Computed values

cubic Ca$_{3}$PCl$_{3}$; r2SCAN+rVV10; mean Bader basin volume (Ca): 13.6 Å³; mean Bader basin volume (P): 38.5 Å³; mean Bader basin volume (Cl): 33.4 Å³
Cs2WO4 [Pnma]; DFT (r2SCAN); mean Bader basin volume (Cs): 36.4 Å³; mean Bader basin volume (W): 11.8 Å³; mean Bader basin volume (O): 19.9 Å³
Ba$_{3}$CaSb$_{2}$O$_{9}$ [P$\bar{3}$m1]; DFT (r2SCAN); mean Bader basin volume (Ba): 22.5 Å³; mean Bader basin volume (Ca): 10.6 Å³; mean Bader basin volume (Sb): 9.0 Å³; mean Bader basin volume (O): 13.7 Å³
UFe2P2 [I4/mmm]; DFT (r2SCAN); mean Bader basin volume (U): 18.9 Å³; mean Bader basin volume (Fe): 10.8 Å³; mean Bader basin volume (P): 15.4 Å³
Sr$_{2}$NiCuN [P4/mmm]; DFT (r2SCAN); mean Bader basin volume (Sr): 19.1 Å³; mean Bader basin volume (Ni): 19.5 Å³; mean Bader basin volume (Cu): 29.7 Å³; mean Bader basin volume (N): 14.2 Å³
CoSbS [Pca2$_{1}$]; DFT (r2SCAN); mean Bader basin volume (Co): 11.5 Å³; mean Bader basin volume (Sb): 20.1 Å³; mean Bader basin volume (S): 18.2 Å³
Ca5Ge3 [I4/mcm]; DFT (r2SCAN); mean Bader basin volume (Ca): 16.5 Å³; mean Bader basin volume (Ge): 45.6 Å³
Sc$_{2}$Rh$_{5}$B$_{4}$ [Fmmm]; DFT (r2SCAN); mean Bader basin volume (Sc): 11.3 Å³; mean Bader basin volume (Rh): 16.8 Å³; mean Bader basin volume (B): 8.5 Å³
BaAu$_{10}$In$_{2}$ [Fmmm]; DFT (r2SCAN); mean Bader basin volume (Ba): 23.7 Å³; mean Bader basin volume (Au): 21.1 Å³; mean Bader basin volume (In): 16.3 Å³
AuGaCl$_{5}$ [C2/c]; r2SCAN+rVV10; mean Bader basin volume (Au): 22.4 Å³; mean Bader basin volume (Ga): 11.2 Å³; mean Bader basin volume (Cl): 30.2 Å³
Sr2PdAlO6 [I4/m]; DFT (r2SCAN); mean Bader basin volume (Sr): 15.0 Å³; mean Bader basin volume (Pd): 10.0 Å³; mean Bader basin volume (Al): 3.1 Å³; mean Bader basin volume (O): 11.9 Å³
Ca$_{11}$(CN$_{2}$)$_{2}$N$_{6}$ [P4$_{2}$/mnm]; DFT (r2SCAN); mean Bader basin volume (Ca): 13.8 Å³; mean Bader basin volume (C): 7.1 Å³; mean Bader basin volume (N): 20.9 Å³
Mg$_{3}$Rh$_{2}$Pd [P4/mmm]; DFT (r2SCAN); mean Bader basin volume (Mg): 5.2 Å³; mean Bader basin volume (Rh): 24.9 Å³; mean Bader basin volume (Pd): 24.6 Å³
MgRhPtAl [F$\bar{4}$3m]; DFT (r2SCAN); mean Bader basin volume (Mg): 4.7 Å³; mean Bader basin volume (Rh): 21.1 Å³; mean Bader basin volume (Pt): 25.3 Å³; mean Bader basin volume (Al): 5.6 Å³
LaCoGa3 [I4mm]; DFT (r2SCAN); mean Bader basin volume (La): 22.0 Å³; mean Bader basin volume (Co): 16.3 Å³; mean Bader basin volume (Ga): 18.8 Å³
Fe2Rh5Pt5 [C2/m]; DFT (r2SCAN); mean Bader basin volume (Fe): 9.6 Å³; mean Bader basin volume (Rh): 14.0 Å³; mean Bader basin volume (Pt): 16.3 Å³